Calculated properties

Q: What does DFT-r2SCAN give for Al at the coincidence interface of Ru(0001) with N-terminated WC-type TaN(0001) (most stable site, one solute atom per 1.01 nm², matched at 16:13 surface cells, rotated by 13.9°, TaN strained by 2.2% and 2.2%) (remark: an idealized interface, with no sites tried inside the TaN)?
A: The shortest Al-N distance from the solute is 2.01 Å, the shortest Al-Ru distance from the solute is 2.66 Å, the Bader charge of the Al solute is 2.12 e, the Hirshfeld magnetic moment of the Al solute is 0.00 μB and the Voronoi volume of the Al solute is 12.7 Å³.